Simulation summary

r2SCAN+rVV10 gives the (101) face of CsW<sub>2</sub>ReTe<sub>3</sub> in P2<sub>1</sub>/m, monoclinic a surface energy of 0.32 J/m².
derived from HSE06, and from the study of doping limits (r2SCAN, against HSE06's band edges) predicts that YAgSe2 in P-421m has a span between the two doping limits of 1.13 eV.
a search for surface states (r2SCAN) predicts that Ba<sub>2</sub>(SO<sub>4</sub>)<sub>2</sub>·H<sub>2</sub>O in P2<sub>1</sub>/m, monoclinic has a computed reach of empty surface states into the gap of 0.25 eV, a computed reach of filled surface states into the gap of 0.42 eV and a computed part of the gap that surface states fill of 0.68 eV.
r2SCAN+rVV10 predicts that Zn<sub>3</sub>GaS<sub>4</sub>Cl in I-4, tetragonal has a magnetic moment of 0.00 μB per atom.
r²SCAN gives LiIr<sub>2</sub>O<sub>4</sub> in P2/m, monoclinic a volume of 11.3 Å³ per atom.
r²SCAN predicts that the (101) face of Na<sub>4</sub>Cu<sub>6</sub>Mg<sub>2</sub>As<sub>4</sub>S<sub>13</sub> in I-42m, tetragonal (remark: may be polar) has a surface energy of 0.39 J/m².
r²SCAN gives Hf<sub>2</sub>TaW<sub>2</sub>C<sub>5</sub> in P3m1, trigonal a shear modulus of 209 GPa and a Young's modulus of 515 GPa.
r2SCAN+rVV10 gives LiRhCdSn in F-43m, cubic a volume of 16.5 Å³ per atom.